{"formula": "amorphous boron strontium oxide (Sr/(B+Sr) = 0.37)", "xc": "r²SCAN with HSE06's shift", "remark": "a learned potential made the glass", "calculated band gap energy by the Tauc method [eV]": 6.405, "n (λ = 633 nm)": 1.629}